[r2SCAN on r2SCAN+rVV10 geometries] fluorinated monoclinic HfO2(-111), with 18.3 F per nm², C atom (bonded to 3 H and N; C-N 1.45 Å; one of 2 alike) of intact adsorbed Hf(NEtMe)4, coverage 0.76 per nm² (remark: the surface is metastable, as it has a lower form; a bond of the surface opens): ground-state Bader charge of C = 0.38 e, Q_Bader of C (final state, incl. core-hole charge) = -0.76 e, Bader electron gain ΔN of the adsorbate in response to core ionization (overestimates the transferred charge) = 0.09, max–min spread in initial-state C 1s chemical shifts among like atoms = 0.40 eV
[harmonic transition-state theory on r2SCAN+rVV10//rev-vdW-DF2] the reaction cyclo[CH(SiI3)CHCHCHCH]* → (Cp)* + SiI3* on Co/Si-terminated CoSi2(110) (remark: the same calculation in rev-vdW-DF2 missed its lab check on barriers): log10 k_fwd (s⁻¹) at 200 °C = 2.9, log10 k_fwd (s⁻¹) at 300 °C = 5.0, log10 k_fwd (s⁻¹) at 400 °C = 6.4, lg(k_rev/s⁻¹) at 300 °C, site-normalised, unit coverages = -5.6, log10 of the reactive uptake coefficient per gas-surface collision at T = 300 °C = 0.0
[HSE06] ordered Hf0.5Zr0.5O2 (space group No. 7), antimony atom occupying a hafnium lattice site, polar orthorhombic phase, Hf and Zr in alternate (001) planes, charge 0, spin 1/2, about C1 symmetry, nucleus: Zr with 7 O at 2.05 to 2.31 Å, 3.6 Å from the atom with the most spin (remark: this charge is never the stable one): ⁹¹Zr nuclear quadrupole coupling constant (NQCC) = -22.0 MHz, EFG asymmetry parameter η = 0.63, Voronoi atomic spin population ρ = 0.006 electrons, Nd↑ − Nd↓ in the atom's PAW sphere = 0.005 electrons
[rev-vdW-DF2//r2SCAN+rVV10] HfF4 surface with (100) orientation, reaction Hf(dmae)* + 3 F* → Hf vacancy + HfF3(dmae)(g) (dmae = 2-dimethylaminoethoxide) at a top Hf atom (originally bonded to 6 F), simulation cell with a 1.52 nm² cross-section parallel to the surface (remark: not checked against measurements): desorption energy (E_des) of the etch product = 3.45 eV
[harmonic transition-state theory on rev-vdW-DF2] reaction NH* → H* + N* on Al/Co-terminated CoAl(110) precovered with 6.6 Al(CH3) per nm², 0.91 nm² of surface per periodic cell (remark: this method missed its lab check on clean surfaces' barriers; an adsorbed state may be short-lived; the barrier may be too high, as the path starts above the reactants' lowest state; the layer rearranges into a higher form than its reference, and a lower one may exist): log10 k_fwd (s⁻¹) at 200 °C = -4.8, log10 k_fwd (s⁻¹) at 300 °C = -1.6, log10 k_fwd (s⁻¹) at 400 °C = 0.7
[harmonic transition-state theory on rev-vdW-DF2] ZrCpCl3* + AlCl2* → ZrCpCl2* + AlCl3* over the Al-terminated D0₂₃-ZrAl3(110) slab (remark: this method missed its lab check on barriers; no saddle was found on the path): lg(kf/s⁻¹) at 200 °C, site-normalised, unit coverages = 11.8, lg(kf/s⁻¹) at 300 °C, site-normalised, unit coverages = 12.0, lg(kf/s⁻¹) at 400 °C, site-normalised, unit coverages = 12.2, lg(k_rev/s⁻¹) at 300 °C, site-normalised, unit coverages = 7.9
[PBEsol (partly with r2SCAN force constants) + T-matrix and Boltzmann transport] 4H-SiC, chromium atom occupying a carbon lattice site, 4H structure, k-site C replaced by Cr, charge-neutral, spin state 2S = 2, relaxed to an off-site interstitial-plus-vacancy-type configuration, average over all directions (remark: the same calculation in r2SCAN missed its lab check; leaves out scattering by the defect's spin or reorientation; rough, as it's largely extrapolated to long waves; from a small supercell, whose images affect the defect strongly): lattice part of the thermal conductivity at 300 K with 1 × 10²¹ defects per cm³ = 58.5 W/(m K)
[HSE06] alpha-quartz SiO2, zirconium atom occupying a silicon lattice site neighboring a carbon atom occupying a silicon lattice site, lowest-energy configuration for each charge state (remark: the supercell may bias an open shell's anisotropy; not checked against measurements): ΔE^f (q = +1, EF = Ev, hydrostatic, ΔV/V0 = -1.5%) = 53 meV, ΔE^f (q = +1, EF = Ev, hydrostatic, ΔV/V0 = +1.5%) = -48 meV, change in defect formation energy at -2% biaxial strain in the (001) plane for charge state +1, with the Fermi level at the VBM = 172 meV, change in defect formation energy at +2% biaxial strain in the (001) plane for charge state +1, with the Fermi level at the VBM = -185 meV, formation enthalpy change of the defect in charge state +1 with uniaxial loading along [100] to -1% strain, preferred orientation, Fermi energy at the valence-band edge = 28 meV, formation enthalpy change of the defect in charge state +1 with uniaxial loading along [100] to +1% strain, preferred orientation, Fermi energy at the valence-band edge = -42 meV
[DD-PBE0 on HSE06 geometries] AlN, technetium atom occupying an aluminum lattice site, charge -1, spin 5/2, about C3v symmetry, nucleus: Al with 4 N at 1.84 to 1.91 Å, 3.12 Å from the atom with the most spin, mean of 6 alike: quadrupole coupling constant CQ(²⁷Al) = -4.36 MHz, Voronoi atomic spin population ρ = 0.031 electrons
[LC-ωPBE-D3(BJ)/SMD//B3LYP-D4] Si nitride Si-N scission by HF (Si(OH)3-NH2 cluster, aqueous phase), 6 additional explicit H₂O, etchant at 1 mol L⁻¹, associative reaction path (remark: this method missed its lab check): Gibbs free energy of association of the separated reactants into the reactant complex at 25 °C = -9.5 kJ mol⁻¹, ΔG‡(TS1) vs. separated reactants (Si–F formation, 25 °C) = 24.0 kJ mol⁻¹, ΔG of the adduct intermediate with respect to the separate reactants at 25 °C = -39.7 kJ mol⁻¹, free energy of the second transition state (Si–N bond breaking and hydrogen transfer) with respect to the isolated reactants at 25 °C = -15.1 kJ mol⁻¹, free energy of the product complex with respect to the isolated reactants at 25 °C = -40.2 kJ mol⁻¹
[B3LYP-D4/C-PCM] the first transition state in the aqueous cleavage of the Si-O bond of Si(OH)-O at a corner of the cube Si8O12, whose other corners bear H (a cluster model of SiO2) by water (helped by H3PO4), 3 further explicit waters, etchant at 1 mol/L, associative path; at this point: Si-O forms and 2 H transfers: distance between the central Si and the leaving O = 1.788 Å, abs(ν_imag) = 482 cm⁻¹, r(Si–O, forming) = 1.815 Å, angle θ between the incipient bond and the bond to the leaving group (LG) = 172 degrees
[harmonic transition-state theory on optB88-vdW//rev-vdW-DF2] the reaction chd* → cyclo[CH2CHCHCHCHCH]* + H* on Mo(110) precovered with 10.7 F per nm², 1.12 nm² cell, chd: 1,3-cyclohexadiene (remark: the same calculation in rev-vdW-DF2 missed its lab check on clean surfaces' barriers; the layer rearranges into a higher form than its reference, and a lower one may exist; the layer has a lower arrangement that the search missed; may be too fast, as any rise to the separated fragments isn't counted): log10 k_fwd (s⁻¹) at 200 °C = 11.3, log10 k_fwd (s⁻¹) at 300 °C = 11.6, log10 k_fwd (s⁻¹) at 400 °C = 11.9
[r2SCAN+rVV10] amorphous phase of Al2SiO5, reaction Si-O + HCl → Si-Cl + H-O of one molecule with one Si-O bond, on average for 2 bonds taken as representative (remark: barely checked against measurements; a learned potential made the glass; probably about 0.2 eV too low, to judge by coupled cluster on molecules; the search is unsure in glasses with a metal; many such bonds gave no path; the molecule may have easier ways to react; at some sites it includes a lasting rearrangement of the glass): relative TS energy ΔETS (w.r.t. the gas-phase reactant and guest-free glass) = 2.08 eV
[PBEsol on r2SCAN geometries] initially bare W(110), after adding 7.1 Cl per nm², one impact of a neutral 25 eV Ar atom, incident along the normal, aimed at a point 0.1 Å from the highest atom, which is Cl, on a line that passes 0.08 Å from Cl 1.9 Å above the top and 1.30 Å from W 0.1 Å below the top, slab at 0 K (remark: not checked against measurements; one trajectory, not a mean; too near zero to tell its sign): total-energy difference, final state (relaxed slab, departed species at rest) minus initial state (undisturbed slab, free projectile) = 0.13 eV
[r2SCAN+rVV10] amorphous Si3N4 with 4.3 F and 4.3 NH per nm², etch step (*N)SiF3 + CF4(g) → *N(CF3) + SiF4(g) (CF4 breaking the last Si-N back bond; once the site has reacted with 2 HF), at the Si that starts bonded to F at 1.57, F at 1.58, F at 1.58 and N at 1.67 Å, whose 1.67 Å bond breaks, 1.16 nm² cell (remark: a structure isn't fully relaxed; one patch of a glass that a learned potential made; one site of one small amorphous model; the surface is metastable, as it has a lower form): calculated gap between the highest occupied and lowest unoccupied levels of the thin slab at the TS, including surface states = 0.09 eV
[LDA] rock-salt SrO with 1 Mg for Sr in 16 formula units, stress-free, space group R3m, pseudocubic axes a ≤ b ≤ c, single domain at 0 K and fixed strain (remark: the same calculation in r2SCAN+rVV10 missed its lab check): directionally averaged static relative permittivity εr = 17.9, total (electronic + ionic) dielectric constant along a = 17.9, static εr along b = 17.9, c-axis static κ = 17.9
[r2SCAN on r2SCAN+rVV10 geometries] bare Cu(111), Cl atom (bonded to 3 Cu of the surface) of the adsorbed product of the step AlCl3 → AlCl2* + Cl*, coverage 1.14 per nm² (remark: the product may have lower forms): ground-state Bader charge of Cl = -0.53 e, Q_Bader of Cl (final state, incl. core-hole charge) = -0.02 e, Bader electron gain ΔN of the adsorbate in response to core ionization (overestimates the transferred charge) = 0.54
[ωB97X-D3(BJ)] reaction CrO2Cl2(g) + Si2Cl6(g) → CrO2(SiCl3)Cl(g) + SiCl4(g): Si–Cl internuclear separation for the new bond in the second-listed product = 2.02 Å, Mayer bond order of the new Si-Cl bond in the second product = 1.25, charge on the silicon centre in the second product by Hirshfeld partitioning = 0.34 e
[rev-vdW-DF2] CH2N adsorbed on Al/Ru-terminated RuAl(110): shortest C–Ru bond length between adsorbate and surface = 2.20 Å, shortest N–Al bond length between adsorbate and surface = 1.88 Å, shortest N–Ru bond length between adsorbate and surface = 2.04 Å, longest intra-adsorbate C-H bond length = 1.10 Å, length of the C–N bond in the adsorbed state = 1.37 Å
[rev-vdW-DF2//r2SCAN+rVV10] C54-TiSi2(001), restructured from the clean surface, after adsorbing 7.7 O per nm², removal of one surface atom as Ti(g), simulation cell with a 1.57 nm² cross-section parallel to the surface (remark: not checked against measurements; a rebuilt layer, which a real surface needn't reach; an upper bound): energy cost of removal at the easiest site found, with any ligands abstracted from the surface = 7.28 eV
[optB88-vdW//rev-vdW-DF2] elementary step cyclo[CH(CH2CH3)CH2CH2CH2CH2]* → cyclo[C(CH2CH3)CH2CH2CH2CH2]* + H* on the Rh(100) surface (remark: the same calculation in rev-vdW-DF2 missed its lab check): Ea from the adsorbed reactant = 0.77 eV, TS energy vs. gas-phase reactant = -0.24 eV
[rev-vdW-DF2 on r2SCAN+rVV10 geometries] amorphous phase of Ta2O5, reaction Ta-O + HCl → Ta-Cl + H-O of one molecule with one Ta-O bond, minimum over the sampled bonds of this type (remark: barely checked against measurements; a learned potential made the glass; probably about 0.2 eV too low, to judge by coupled cluster on molecules; the search is unsure in glasses with a metal; the molecule may have easier ways to react; the attacked bond doesn't fully break; a higher saddle may lie on the way): relative TS energy ΔETS (w.r.t. the gas-phase reactant and guest-free glass) = 0.46 eV
[PBEsol on HSE06 geometries] hexagonal La2O3 (space group P-3m1), Sr on La's site next to a vacancy of O, charge 0, spin 1/2, on the O site with 6 La at a mean 2.73 Å, about Cs symmetry, nucleus: La with 6 O at 2.30 to 2.71 Å, 4.12 Å from the atom with the most spin, mean of 2 alike (remark: the isotropic part lacks core polarization): ¹³⁹La isotropic hyperfine coupling constant = 142 MHz, anisotropic HF constant b of ¹³⁹La (defined by A∥ = a + 2b) = 20.2 MHz
[PBEsol] Co2Si (space group No. 62), randomly located cobalt vacancy defects (V_Co), 18% Co-site defects, equivalent to 12.0 in every 100 lattice sites, spins initialized ferromagnetically (remark: a cell changed shape, which a film might not allow): ρ_calc = 7.12 g/cc, ΔV/V0 vs. the defect-free crystal with equal site count (uncertainty ≥ 0.5 percentage points) = -5.1 %
[LDA] MgCl2 (top)/GaS (bottom) bilayer with antiparallel orientation and AbbA BaC stacking, stacking listed bottom to top, anions in uppercase, layers strained to a common in-plane lattice constant (remark: not checked against measurements): E_VBM − E_vac (top side) = -6.274 eV, vacuum-aligned CBM (top-side vacuum reference) = -3.884 eV
[HSE06] MgO, interstitial hydrogen neighboring a titanium atom occupying a magnesium lattice site, charge 0, spin 1/2, about Cs symmetry, nucleus: O with 6 Mg at 2.03 to 2.19 Å and 1 H at 2.04 Å, 3.65 Å from the atom with the most spin: ¹⁷O A-tensor eigenvalue of smallest magnitude = 4.96 MHz, ¹⁷O principal hyperfine coupling constant (middle by magnitude) = 4.97 MHz, largest-magnitude principal value of the ¹⁷O hyperfine tensor = 7.53 MHz, core-polarization contribution to the ¹⁷O isotropic hyperfine coupling constant = -0.85 MHz
[r2SCAN with HSE06 band edges] GaP, erbium atom occupying a gallium lattice site, chemical potentials referenced to the elemental phases (remark: the guest's 4f shell is frozen; not checked against measurements): defect formation energy at mid-gap = -0.21 eV, q minimizing the formation energy E_f(q) at EF = Eg/2 above the VBM = 0.00 e
[PBEsol on HSE06 geometries] rutile (TiO2), platinum atom occupying a titanium lattice site, charge +1, spin 1/2, about C1 symmetry, nucleus: O with 1 Pt at 1.97 Å and 2 Ti at 1.97 to 1.99 Å, 3.87 Å from the atom with the most spin: ¹⁷O Fermi contact term = -3.04 MHz, ¹⁷O dipolar hyperfine coupling T (A∥ = a_iso + 2T) = -17.4 MHz, e²qQ/h for ¹⁷O = -4.86 MHz, Voronoi atomic spin population ρ = 0.107 electrons
[HSE06-D3(BJ)//r2SCAN+rVV10] ZnF2(110) slab with one more ZnF2 unit, ligand transfer F* + Al(CH3)3 → CH3* + AlF(CH3)2, which hands CH3 to the added Zn atom (originally bonded to 5 F), simulation cell with a 1.65 nm² cross-section parallel to the surface (remark: not checked against measurements; a surface atom is also pulled from its site): reaction energy from the separated reactants to the separated products = -0.94 eV, reaction energy before product desorption, relative to the separated reactants = -2.93 eV, energy to desorb the gaseous product = 1.99 eV
[ωB97X-D3(BJ)] transition state for the gas-phase protolysis reaction Sn(CH3)4 + N2H4 → Sn(NH2NH)(CH3)3 + CH4, on the singlet surface: bond-breaking Sn···C distance = 2.70 Å, Mayer bond index of the breaking Sn···C bond = 0.45, bond-breaking H···N distance = 1.17 Å, Mayer bond index of the breaking H···N bond = 0.57, length of the developing tin–nitrogen bond = 2.19 Å, MBO(Sn···N) for the bond being formed = 0.57
[ωB97M-V//ωB97X-D3(BJ)] the gas-phase ligand exchange SiHF3 + SiH4 → SiH2F2 + SiH3F: κ_Eckart (highest TS, 100 °C) = 1, κ_Eckart (highest TS, 200 °C) = 1, κ_Eckart (highest TS, 300 °C) = 1, κ_Eckart (highest TS, 400 °C) = 1
[r2SCAN+rVV10] CoCp(CO)2 adsorbed on bare GaN(10-10), coverage 1.01 per nm², intact: Bader charge on the adsorbate (net, positive for electron loss) = -0.07 e, adsorption-induced vacuum level shift = -0.81 eV